Q: What does r2SCAN+rVV10 give for a surface Zr atom (bonded to 6 O, and to N of the adsorbate; 1.2 Å below the adsorbate-free surface's top heavy atom) beside the adsorbed product of the step O-Zr(C5H5)(NMe2)2* → O-Zr(C5H5)(NMeCH2)* + HNMe2 (earlier: ZrCp(NMe2)3 binds at O-H and loses NMe2 as HNMe2) on hydroxylated monoclinic ZrO2(-111) surface (4.5 bridging OH/nm²) (coverage 0.75 per nm²) (remark: the product may have lower forms)?
A: The min. Zr-O bond distance is 2.10 Å, the longest Zr–O bond length is 2.30 Å and the distance from surface Zr to the bonded N atom of the adsorbate is 2.29 Å.

Task: estimate the r2SCAN meta-GGA result for an O atom (bonded to 2 Ga and 1 Zn; 3.65 Å from the defect) at interstitial H (charge +1; as a hydroxyl; nearest metals Ga at 2.3 Å, Ga at 2.4 Å, Ga at 2.6 Å, Zn at 2.6 Å and Zn at 3.0 Å) in amorphous Ga-Zn oxide (Ga:Zn = 2:1) (remark: not checked against measurements; a learned potential made the glass; without the cell's charged background, about 0.2 eV higher per unit of positive charge; with the core hole its sign may differ).
Answer: initial-state ΔBE(O 1s) vs. the O mean in the defect-free film -0.19 eV and O 1s binding energy shift in the initial-state approximation, relative to the same atom without the defect -0.03 eV

Task: estimate the r2SCAN meta-GGA result for an O atom (of a hydroxyl; neighbours Zn at 1.97 Å (which has 4 O), Zn at 2.04 Å (4 O), Zn at 2.12 Å (5 O); H at 0.987 Å; 0.99 Å from the defect) at interstitial H (charge +1; as a hydroxyl; nearest metals Zn at 2.4 Å, Zn at 2.4 Å, Zn at 2.5 Å, Zn at 2.5 Å and Zn at 2.7 Å) in amorphous Ga-Zn oxide (Ga:Zn = 1:5) (remark: such values missed their lab check; a learned potential made the glass).
Answer: nuclear quadrupole coupling constant C_Q of ¹⁷O -5.15 MHz and electric field gradient asymmetry parameter 0.21

Q: What does r2SCAN+rVV10 give for a single B adatom on Ru(10-10) (remark: not checked against measurements; the slab's magnetism may be an artefact)?
A: The adatom adsorption energy E_ads (gas-phase atom as zero, negative if bound) is -6.666 eV.

Q: What does HSE06 hybrid DFT give for a nearest-neighbor F_i–F_i pair in InGaZnO4 (space group P2/m) (with its cations ordered, net spin 0 μB at charge 0 and 1 μB at charge -1, in a metastable form at charge 0) (remark: it has rearranged away from the named sites; one charge is never the lowest (negative U))?
A: The charge-state transition level (0/-) referenced to the VBM is 1.51 eV and the charge-state transition level (0/-) under the CBM is 1.51 eV.

Q: What does HSE06 hybrid DFT give for a Mn_Si center in Si2N2O (space group Cmc21) (charge -1, spin 2, about C1 symmetry, nucleus: N with 2 Si at 1.67 Å and 1 Mn at 1.96 Å, 1.96 Å from the atom with the most spin)?
A: The net p-electron spin within the atom's projector augmented-wave sphere is 0.028 electrons.

Task: estimate the r2SCAN on r2SCAN+rVV10 geometries result for a surface Si atom (bonded to F and 3 Si, and to N of the adsorbate; 1.2 Å below the adsorbate-free surface's top heavy atom) beside intact adsorbed Ti(NMe2)4 on 2×1-reconstructed Si(100) slab with both atoms of every dimer singly F-terminated (coverage 0.85 per nm²) (remark: partly dissociated, with a bond stretched by over 18%; at best metastable, as a reacted form is lower).
Answer: atoms-in-molecules (AIM) charge on Si in the ground state 1.28 e and Si Bader charge (core-hole state, incl. hole charge) 0.17 e

Q: What does LAK on r2SCAN geometries give for an O atom (bonded to 2 In and 2 Zn; 3.83 Å from the defect) at interstitial H (charge -1; as a hydroxyl; nearest metals Zn at 2.4 Å, Zn at 2.4 Å, In at 2.6 Å, In at 2.7 Å and Ga at 3.1 Å) in amorphous phase of In-Ga-Zn-O with 5:1:6 cation stoichiometry (remark: such values missed their lab check; a learned potential made the glass; it may ionize in a larger cell; metals trap two of the electrons, and in HSE06 such forms are almost never as stable as charge +1)?
A: The nuclear quadrupole coupling constant C_Q of ¹⁷O is -1.91 MHz.